Calculated properties

- Sc$_2$ZnAl (P4/mmm, no. 123): r²SCAN+D3(BJ) energy of formation -0.48 eV per atom
- Cd2HgZn3Te6 (P3m1): PET-OMat-S (machine-learned potential) bulk modulus 37 GPa